Computed values

DFT (r2SCAN) run on monoclinic GaAlO3 (C2/m) finished: shear modulus = 95 GPa, Young's modulus = 246 GPa
DFT (r2SCAN) run on ordered Ga0.5Al1.5O3 (Cm) finished: shear modulus = 103 GPa, Young's modulus = 264 GPa
DFT (r2SCAN) run on SiB3CP3 (P3m1) finished: shear modulus = 173 GPa, Young's modulus = 393 GPa
DFT (r2SCAN) run on Zr2Ga3 (Fdd2) finished: shear modulus = 75 GPa, Young's modulus = 186 GPa
DFT (r2SCAN) run on wolframite-type GaTaO4 finished: shear modulus = 95 GPa, Young's modulus = 250 GPa
DFT (r2SCAN) run on Ba2CuO2Br (R-3m) finished: shear modulus = 15 GPa, Young's modulus = 41 GPa
DFT (r2SCAN) run on TiCuSn (P63mc) finished: shear modulus = 56 GPa, Young's modulus = 144 GPa
DFT (r2SCAN) run on Mg3Ti2O5 (R-3m) finished: shear modulus = 163 GPa, Young's modulus = 384 GPa
DFT (r2SCAN) run on ScOF (Fddd) finished: shear modulus = 40 GPa, Young's modulus = 105 GPa
DFT (r2SCAN) run on NiGaSi (F-43m) finished: shear modulus = 52 GPa, Young's modulus = 139 GPa
DFT (r2SCAN) run on CsPaO3 (Pm-3m) finished: shear modulus = 73 GPa, Young's modulus = 187 GPa
DFT (r2SCAN) run on ZnBeS2 (I-42d) finished: shear modulus = 50 GPa, Young's modulus = 126 GPa
r²SCAN+rVV10 run on MgGe14MoO32 (Cmmm) finished: shear modulus = 139 GPa, Young's modulus = 352 GPa
r²SCAN+rVV10 run on Zr8P9Se7 (P4mm) finished: shear modulus = 54 GPa, Young's modulus = 139 GPa
DFT (r2SCAN) run on InAlS3 (Cc) finished: shear modulus = 17 GPa, Young's modulus = 43 GPa
DFT (r2SCAN) run on tetragonal YOF (P4/nmm) finished: shear modulus = 57 GPa, Young's modulus = 149 GPa